First-principles data

Formula & Symmetry & Case & Theory & Remark & Result \\
\hline
hafnon (HfSiO$_{4}$) & - & Be on the Si site, chemical potentials referenced to the elemental phases & DFT-HSE06 & not checked against measurements & formation energy for E$_{F}$ in the middle of the band gap 2.32 eV; defect charge state q (E$_{F}$ at midgap) -2 e; formation energy in the 0 charge state with the Fermi level at the valence band maximum 6.63 eV; formation energy in the -1 charge state with the Fermi level at the valence band maximum 7.86 eV; formation energy in the -2 charge state with the Fermi level at the valence band maximum 9.57 eV \\
rock-salt PbS & - & Cr on the Pb site, chemical potentials referenced to the elemental phases & rev-vdW-DF2 with HSE06 band edges & not checked against measurements & formation energy for E$_{F}$ in the middle of the band gap 0.64 eV; defect charge state q (E$_{F}$ at midgap) 1 e \\
CdTe & - & Zr on the Cd site, chemical potentials referenced to the elemental phases & r²SCAN+rVV10 with HSE06 band edges & not checked against measurements & formation energy for E$_{F}$ in the middle of the band gap 0.07 eV; defect charge state q (E$_{F}$ at midgap) 2 e \\
luzonite Ga$_{0.75}$Al$_{0.25}$As & - & Sb on the Al site, ordered compound, μ$_{i}$ set to the pure elements & DFT-HSE06 & not checked against measurements & formation energy for E$_{F}$ in the middle of the band gap 2.85 eV; defect charge state q (E$_{F}$ at midgap) 2 e; formation energy in the +2 charge state with the Fermi level at the valence band maximum 1.18 eV; formation energy in the +1 charge state with the Fermi level at the valence band maximum 2.10 eV; formation energy in the 0 charge state with the Fermi level at the valence band maximum 3.42 eV \\
InAlP2 & P-4m2 & Sn on Al's site, with the pure elements as reservoirs & r²SCAN with HSE06 band edges & not checked against measurements & formation energy for E$_{F}$ in the middle of the band gap 1.56 eV; defect charge state q (E$_{F}$ at midgap) 1 e \\
rhombohedral BaTiO$_{3}$ & #160 & Si on the Ba site, chemical potentials referenced to the elemental phases & DFT-HSE06 & not checked against measurements & formation energy for E$_{F}$ in the middle of the band gap 2.28 eV; defect charge state q (E$_{F}$ at midgap) 2 e; formation energy in the +2 charge state with the Fermi level at the valence band maximum -1.88 eV; formation energy in the 0 charge state with the Fermi level at the valence band maximum 4.90 eV; formation energy in the -1 charge state with the Fermi level at the valence band maximum 8.38 eV \\
wurtzite InN & P63mc & Re on In's site, with the pure elements as reservoirs & r²SCAN with HSE06 band edges & an unsure finite-size correction; not checked against measurements & formation energy for E$_{F}$ in the middle of the band gap -1.90 eV; defect charge state q (E$_{F}$ at midgap) 4 e \\
ordered Mg$_{0.25}$Zn$_{0.75}$Se & #215 & Ag in an interstitial position, ordered compound, μ$_{i}$ set to the pure elements & r²SCAN with HSE06 band edges & a lower state may be missing; not checked against measurements & formation energy for E$_{F}$ in the middle of the band gap 1.45 eV; defect charge state q (E$_{F}$ at midgap) 1 e \\
Ge4SeS3 & P-1 & F on S's site, an ordered alloy, on the 2i site with 3 Ge neighbours at a mean 2.44 Å, with the pure elements as reservoirs & DFT-HSE06 & not checked against measurements & formation energy for E$_{F}$ in the middle of the band gap -1.36 eV; defect charge state q (E$_{F}$ at midgap) 1 e; formation energy in the +1 charge state with the Fermi level at the valence band maximum -2.18 eV; formation energy in the -1 charge state with the Fermi level at the valence band maximum -0.15 eV \\
Al2SbAs & P-4m2 & interstitial Ru, an ordered alloy, with the pure elements as reservoirs & r²SCAN+rVV10 with HSE06 band edges & a lower state may be missing; not checked against measurements & formation energy for E$_{F}$ in the middle of the band gap 1.70 eV; defect charge state q (E$_{F}$ at midgap) 1 e \\
ordered Ga$_{0.5}$Al$_{0.5}$Sb & #115 & Li on the Al site, ordered compound, μ$_{i}$ set to the pure elements & rev-vdW-DF2 with HSE06 band edges & not checked against measurements & formation energy for E$_{F}$ in the middle of the band gap 0.55 eV; defect charge state q (E$_{F}$ at midgap) -2 e \\
ferroelectric LiNbO$_{3}$ & - & Mo on the Li site, chemical potentials referenced to the elemental phases & DFT-HSE06 & an unsure finite-size correction; a hybrid suits this metal reservoir poorly; not checked against measurements & formation energy for E$_{F}$ in the middle of the band gap -0.65 eV \\
wurtzite CdSe & - & Rh on the Cd site, chemical potentials referenced to the elemental phases & DFT-HSE06 & a hybrid suits this metal reservoir poorly; not checked against measurements & formation energy for E$_{F}$ in the middle of the band gap 1.77 eV; defect charge state q (E$_{F}$ at midgap) 0.00 e; formation energy in the +1 charge state with the Fermi level at the valence band maximum 1.55 eV; formation energy in the 0 charge state with the Fermi level at the valence band maximum 1.77 eV \\
2H-MoSe$_{2}$ & #194 & Fe on the Mo site, chemical potentials referenced to the elemental phases & rev-vdW-DF2 with HSE06 band edges & not checked against measurements & formation energy for E$_{F}$ in the middle of the band gap 2.46 eV; defect charge state q (E$_{F}$ at midgap) 0.00 e \\
ordered In$_{0.75}$Al$_{0.25}$As & #215 & Ir on the Al site, ordered compound, μ$_{i}$ set to the pure elements & rev-vdW-DF2 with HSE06 band edges & not checked against measurements & formation energy for E$_{F}$ in the middle of the band gap 2.53 eV; defect charge state q (E$_{F}$ at midgap) 1 e \\
ZrO$_{2}$ & #29 & Fe in an interstitial position, chemical potentials referenced to the elemental phases & r²SCAN with HSE06 band edges & a lower state may be missing; not checked against measurements & formation energy for E$_{F}$ in the middle of the band gap 2.79 eV; defect charge state q (E$_{F}$ at midgap) 2 e \\